Calculated properties

CaBiVO$_5$ (Pbca) by HSE06 hybrid DFT → calculated band gap E$_g$ 4.62 eV
CuSbS3 (P21/c) by HSE06 hybrid DFT → calculated band gap E$_g$ 1.53 eV
BiSb3Se6 (P21/m) by DD-r²SCANH with spin-orbit coupling → calculated band gap E$_g$ 1.12 eV
AgZnInSe$_3$ (C222$_1$) by HSE06 hybrid DFT → calculated band gap E$_g$ 1.22 eV
Mg2Mn2Ta2O9 (P-3c1) by HSE06 hybrid DFT → calculated band gap E$_g$ 4.20 eV
ScNbN$_2$ (P6$_3$/mmc) by r²SCANh → calculated band gap E$_g$ 0.44 eV
Zn$_2$AlO$_2$N (Cmc2$_1$) by evGW0 → calculated band gap E$_g$ 4.21 eV
MgZn$_2$Te$_3$ (Cc) by HSE06 hybrid DFT → calculated band gap E$_g$ 2.51 eV
Sc$_4$N$_2$S$_3$ (C2/m) by GW (G0W0 from r²SCAN) → calculated band gap E$_g$ 2.75 eV
Zn$_3$BeO$_4$ (I$\bar{4}$2m) by HSE06 hybrid DFT → calculated band gap E$_g$ 3.38 eV
rutile tin dioxide (P4$_2$/mnm) by HSE06 hybrid DFT → calculated band gap E$_g$ 2.93 eV; vs measured: band gap = 3.5 eV (approximate)
NaInSnSe$_4$ (I$\bar{4}$) by r²SCAN+rVV10 → calculated band gap E$_g$ 1.93 eV